Calculated properties

[HSEsol] cubic lead titanate: calculated band gap = 2.65 eV